Hg4Te3S [P-43m] by Stillinger-Weber (force field) => polycrystalline shear modulus in the Voigt-Reuss-Hill approximation 15.90 GPa, Young's modulus (Voigt–Reuss–Hill average) 42.90 GPa, highest phonon frequency at q = 0 for the cell used in the calculation 321.1 cm-1, mixing enthalpy with respect to F4̄3m HgTe and F4̄3m HgS 15.33 meV atom⁻¹, isotropic Poisson ratio (VRH) 0.349, v_L (polycrystal) 2.916 km s⁻¹
Ta₃Nb₃Ir₂ [R32, no. 155] by MACE-MPA-0 (machine-learned potential) => polycrystalline shear modulus in the Voigt-Reuss-Hill approximation 83.88 GPa, Young's modulus (Voigt–Reuss–Hill average) 226.1 GPa, C11 353.6 GPa, C12 185.7 GPa, C13 200.2 GPa, C33 351.1 GPa
Na₂CdZn₃AlGaS₈ [P1, no. 1] by MACE-MPA-0 (machine-learned potential) => polycrystalline shear modulus in the Voigt-Reuss-Hill approximation 19.38 GPa, Young's modulus (Voigt–Reuss–Hill average) 51.76 GPa, isotropic Poisson ratio (VRH) 0.335, v_L (polycrystal) 4.914 km s⁻¹, transverse acoustic velocity v_T in polycrystalline form 2.446 km s⁻¹, Debye temperature from elastic constants 288.7 K
ZrCuGe [P6₃/mmc, no. 194] by PET-OMat-S (machine-learned potential) => polycrystalline shear modulus in the Voigt-Reuss-Hill approximation 68.30 GPa, Young's modulus (Voigt–Reuss–Hill average) 173.1 GPa, C11 252.9 GPa, C12 75.55 GPa, C13 100.8 GPa, C33 121.8 GPa
CuAgB₂S₄ [I4̄, no. 82] by PET-MAD-S 1.6+D3(BJ) (machine-learned potential) => polycrystalline shear modulus in the Voigt-Reuss-Hill approximation 45.03 GPa, Young's modulus (Voigt–Reuss–Hill average) 119.3 GPa, highest phonon frequency at q = 0 for the cell used in the calculation 641.5 cm-1, isotropic Poisson ratio (VRH) 0.324, v_L (polycrystal) 6.224 km s⁻¹, transverse acoustic velocity v_T in polycrystalline form 3.174 km s⁻¹
Ru₄CoNi₅ [P2/m, no. 10] by r2SCAN meta-GGA (remark: doubtful) => polycrystalline shear modulus in the Voigt-Reuss-Hill approximation 120.7 GPa, Young's modulus (Voigt–Reuss–Hill average) 311.1 GPa, highest phonon frequency at q = 0 for the cell used in the calculation 279.3 cm-1, mixing enthalpy with respect to R3̄m Ru₂Co₃ and R3̄m Ru₂Ni₃ -2.737 meV atom⁻¹, isotropic Poisson ratio (VRH) 0.288, v_L (polycrystal) 6.244 km s⁻¹
CoSnCl4F2 [P-1] by r2SCAN meta-GGA => polycrystalline shear modulus in the Voigt-Reuss-Hill approximation 21.34 GPa, Young's modulus (Voigt–Reuss–Hill average) 52.19 GPa, highest phonon frequency at q = 0 for the cell used in the calculation 477.6 cm-1, largest local magnetic moment (spin contribution) 2.610 μ_B, mixing enthalpy with respect to R3̄ CoSnF₆ and R3̄ CoSnCl₆ 32.41 meV atom⁻¹, isotropic Poisson ratio (VRH) 0.223
In₅GaSb₆ [P31m, no. 157] by PET-MAD-S 1.6 (machine-learned potential) => polycrystalline shear modulus in the Voigt-Reuss-Hill approximation 21.68 GPa, Young's modulus (Voigt–Reuss–Hill average) 55.81 GPa, C11 75.25 GPa, C12 31.27 GPa, C13 22.90 GPa, C33 88.19 GPa
Cd2CuZnO4 [P-42m] by HSE06 hybrid DFT => polycrystalline shear modulus in the Voigt-Reuss-Hill approximation 26.36 GPa, Young's modulus (Voigt–Reuss–Hill average) 72.36 GPa, highest phonon frequency at q = 0 for the cell used in the calculation 563.6 cm-1, largest local magnetic moment (spin contribution) 0.760 μ_B, isotropic Poisson ratio (VRH) 0.373, v_L (polycrystal) 4.500 km s⁻¹
Sc2N [I41/amd] by MACE-MPA-0 (machine-learned potential) => polycrystalline shear modulus in the Voigt-Reuss-Hill approximation 78.58 GPa, Young's modulus (Voigt–Reuss–Hill average) 191.5 GPa, C11 207.5 GPa, C12 64.46 GPa, C13 74.69 GPa, C33 177.9 GPa
As4TeSe3Cl4 [P1] by PET-OMat-S+D3(BJ) (machine-learned potential) => polycrystalline shear modulus in the Voigt-Reuss-Hill approximation 10.63 GPa, Young's modulus (Voigt–Reuss–Hill average) 27.75 GPa, highest phonon frequency at q = 0 for the cell used in the calculation 263.6 cm-1, isotropic Poisson ratio (VRH) 0.305
AgPdGa [P-6m2] by PET-OMat-S (machine-learned potential) => polycrystalline shear modulus in the Voigt-Reuss-Hill approximation 34.65 GPa, Young's modulus (Voigt–Reuss–Hill average) 94.04 GPa, C11 181.6 GPa, C12 113.9 GPa, C13 79.50 GPa, C33 119.9 GPa